[optB88-vdW//rev-vdW-DF2] the reaction MoCl4* + B* → MoCl3* + BCl* on Mo(110) (remark: this method puts whole depositions too far uphill): ΔE_rxn (species adsorbed separately) = 0.92 eV
[RPBE//rev-vdW-DF2] breakdown of CH2C(O)CHCC(CC)CC already adsorbed on ruthenium (10-11) into CH2C(O)CHCC(C)CC* and adsorbed C (remark: not checked against measurements): ΔE_rxn (species adsorbed separately) = -0.69 eV
[r²SCAN+rVV10//rev-vdW-DF2] bond scission of adsorbed AlHCl that gives AlH* and Cl* on rhodium (111) (remark: this method puts whole depositions too far uphill; a bond is so stretched that an adsorbate may be little more than its pieces; the slab's lower magnetic state isn't used): ΔE_rxn (species adsorbed separately) = 0.65 eV
[r²SCAN+rVV10] OH-terminated amorphous SiO2 (4.1 OH nm⁻²), reaction O-H* + Zr(NMe2)4 → O-Zr(NMe2)3* + HNMe2 (with further changes of bonds; Zr(NMe2)4 = tetrakis(dimethylamido)zirconium), slab cell with a surface area of 1.45 nm² (remark: not checked against measurements; one patch of a glass that a learned potential made; other bonds change too; the slab has a lower form): reaction energy from the separated reactants to the adsorbed products = -3.31 eV, reaction energy from the separated reactants to the separated products = -2.03 eV, energy required to desorb the gaseous product = 1.28 eV